DFT results

1. Σ5 (310)[001] symmetric tilt coincidence-site-lattice boundary in CsCl-type RhAl with Nb occupying the Rh site, most stable site, one solute atom per 0.84 nm²: DFT (r2SCAN) smallest Nb-Al spacing around the Nb solute 2.71 Å, smallest Nb-Rh spacing around the Nb solute 2.83 Å, Hirshfeld magnetic moment of the niobium solute 0.00 μ_B, Voronoi atomic volume of segregated Nb 16.4 Å^3